First-principles data

According to r2SCAN-D4//rev-vdW-DF2, the sublimation 1/2 Zn2(C6H14NO)2(Et)2(s) → ZnC8H19NO(g) (C6H14NO has SMILES CC([O-])CCN(C)C) (molecular crystal, space group P-1, 2 formula units per primitive cell) (remark: the same calculation in rev-vdW-DF2 missed its lab check on differences between like compounds; the volume may be wrong, to judge by measurements) has a static sublimation energy without vibrational contributions of 153.0 kJ mol⁻¹ and a Δ<sub>sub</sub>H at 298 K of 148.8 kJ mol⁻¹.